Computed values

otherwise clean (001) surface of InAs in the β2(2×4) structure, reaction CH3* → CH3(g) (desorption of a radical) at a surface In atom at the trench's edge, adjacent to a bare arsenic site, in-plane cell area 2.96 nm² | RPBE//r²SCAN+rVV10 (remark: not checked against measurements) | desorption energy: 0.96 eV
otherwise clean AlAs(110), reaction In(CH3)2* → InCH3* + CH3(g) (desorption of a radical) at a surface As atom, 1.36 nm² cell | RPBE//r²SCAN+rVV10 (remark: not checked against measurements) | desorption energy: 1.60 eV
diamond(001)-2×1 with the rest of the surface covered by H, reaction Cl* → Cl(g) (desorption of a radical) at a surface C atom, C-H at a neighbouring site, 1.01 nm² periodic surface cell | rev-vdW-DF2//r²SCAN+rVV10 (remark: not checked against measurements) | desorption energy: 4.05 eV